Within PBE, a neutral aluminum vacancy defect (v_Al) in AlInO₃ (#161) (periodic cell with 40 atoms) is found to have a calculated widest band gap in the vicinity of the Fermi level of 2.237 eV and a calculated occupied-unoccupied gap of 0.000 eV.